## Hf5Ge3B (#193), O interstitial (O_{i})
PBEsol results
O binding energy (one added atom): 2.03 eV
V(host + one O atom) − V(host): 10.6 Å^3
change in total magnetization of the cell upon insertion of one O atom: 0.00 μB

## strontium yttrium copper oxide (Sr2YCu3O6) (#123), O self-interstitial (O_{i})
r²SCAN results
O binding energy (one added atom): 1.21 eV
V(host + one O atom) − V(host): -0.6 Å^3
change in total magnetization of the cell upon insertion of one O atom: 0.00 μB
magnitude of the relaxation volume of a single O interstitial: 0.6 Å^3

## CoAs2O4 (#135), O self-interstitial (O_{i})
r2SCAN+U results
O binding energy (one added atom): 1.03 eV
V(host + one O atom) − V(host): 3.3 Å^3
change in total magnetization of the cell upon insertion of one O atom: 0.00 μB
magnitude of the relaxation volume of a single O interstitial: 3.3 Å^3

## niobium copper silicide (Nb5Cu4Si4) (#87), O interstitial (O_{i})
r²SCAN results
O binding energy (one added atom): 1.88 eV
V(host + one O atom) − V(host): 6.4 Å^3
change in total magnetization of the cell upon insertion of one O atom: 0.00 μB

## BaSr11Fe8O24 (P4mm), interstitial O
r2SCAN+U results
remark: may include the filling of a band
O binding energy (one added atom): 0.35 eV

## BaTiW29Al4Ge2B32 (P2/m), interstitial O
r²SCAN results
O binding energy (one added atom): 3.56 eV
V(host + one O atom) − V(host): 2.7 Å^3
change in total magnetization of the cell upon insertion of one O atom: 0.00 μB

## schafarzikite (FeSb2O4), O self-interstitial (O_{i})
r2SCAN+U results
O binding energy (one added atom): 1.27 eV
V(host + one O atom) − V(host): -11.1 Å^3
change in total magnetization of the cell upon insertion of one O atom: 2 μB
magnitude of the relaxation volume of a single O interstitial: 11.1 Å^3

## zirconium germanide (Zr2Ge) (#140), O interstitial (O_{i})
r²SCAN results
remark: in a cell of 18 atoms
O binding energy (one added atom): 4.52 eV
V(host + one O atom) − V(host): 7.7 Å^3

## BaLa2Fe2O7 (P42/mnm), interstitial O
r2SCAN+U results
O binding energy (one added atom): -0.38 eV
V(host + one O atom) − V(host): 7.9 Å^3
change in total magnetization of the cell upon insertion of one O atom: 0.00 μB
magnitude of the relaxation volume of a single O interstitial: 7.9 Å^3

## Sr2Mn2O5 (Pbam), interstitial O
r²SCAN results
O binding energy (one added atom): 2.00 eV
V(host + one O atom) − V(host): 0.1 Å^3
change in total magnetization of the cell upon insertion of one O atom: 0.00 μB
magnitude of the relaxation volume of a single O interstitial: 0.1 Å^3

## Hf-In compound Hf5In3 (#193), O interstitial (O_{i})
r²SCAN results
O binding energy (one added atom): 5.44 eV
V(host + one O atom) − V(host): -4.7 Å^3
change in total magnetization of the cell upon insertion of one O atom: 0.00 μB

## Hf6MnRu5 (Immm), interstitial O
r²SCAN results
O binding energy (one added atom): 3.33 eV
V(host + one O atom) − V(host): 5.6 Å^3
change in total magnetization of the cell upon insertion of one O atom: 0.00 μB

## hafnium gallium germanide (Hf9GaGe4) (#140), O interstitial (O_{i})
r²SCAN results
O binding energy (one added atom): 5.07 eV
V(host + one O atom) − V(host): 6.8 Å^3
change in total magnetization of the cell upon insertion of one O atom: 0.00 μB

## CaCo3As8O16 (#10), O self-interstitial (O_{i})
r²SCAN results
O binding energy (one added atom): 1.00 eV
V(host + one O atom) − V(host): 2.8 Å^3
change in total magnetization of the cell upon insertion of one O atom: 0.00 μB
magnitude of the relaxation volume of a single O interstitial: 2.8 Å^3

## barium tin oxide (Ba9Sn4O17) (#82), O self-interstitial (O_{i})
r²SCAN results
O binding energy (one added atom): 0.60 eV
V(host + one O atom) − V(host): 5.8 Å^3
change in total magnetization of the cell upon insertion of one O atom: 0.00 μB

## Hf2SbAs (#187), O interstitial (O_{i})
r²SCAN results
O binding energy (one added atom): 3.05 eV
V(host + one O atom) − V(host): 7.5 Å^3
change in total magnetization of the cell upon insertion of one O atom: 0.00 μB

## Zr-Ga compound Zr2Ga (#194), O interstitial (O_{i})
r²SCAN results
remark: in a cell of 18 atoms
O binding energy (one added atom): 4.29 eV
V(host + one O atom) − V(host): 19.7 Å^3

## barium strontium vanadium oxide (Ba6Sr4V6O25) (#143), O self-interstitial (O_{i})
r²SCAN results
O binding energy (one added atom): 0.79 eV
V(host + one O atom) − V(host): -8.3 Å^3
change in total magnetization of the cell upon insertion of one O atom: 0.00 μB

## Hf5BSb3 (#193), O interstitial (O_{i})
r²SCAN results
O binding energy (one added atom): 2.43 eV
V(host + one O atom) − V(host): 16.1 Å^3
change in total magnetization of the cell upon insertion of one O atom: 0.00 μB

## half-Heusler TiPtGe, O interstitial (O_{i})
r²SCAN results
O binding energy (one added atom): 0.63 eV
V(host + one O atom) − V(host): 10.4 Å^3
change in total magnetization of the cell upon insertion of one O atom: 0.00 μB

## Ti3Fe5Ge2 (R-3m), interstitial O
r²SCAN results
O binding energy (one added atom): 1.69 eV
V(host + one O atom) − V(host): 9.3 Å^3
change in total magnetization of the cell upon insertion of one O atom: 0.00 μB

## scandium titanium boride (ScTi8B18) (#191), O interstitial (O_{i})
r²SCAN results
O binding energy (one added atom): -1.69 eV
V(host + one O atom) − V(host): 11.0 Å^3
change in total magnetization of the cell upon insertion of one O atom: 0.00 μB

## Ta-Ru compound Ta3Ru (#223), O interstitial (O_{i})
r²SCAN results
O binding energy (one added atom): 1.83 eV
V(host + one O atom) − V(host): 7.8 Å^3
change in total magnetization of the cell upon insertion of one O atom: 0.00 μB

## Ti-Os compound Ti5Os4 (#148), O interstitial (O_{i})
r²SCAN results
O binding energy (one added atom): 2.90 eV
V(host + one O atom) − V(host): 6.2 Å^3
change in total magnetization of the cell upon insertion of one O atom: 1.64 μB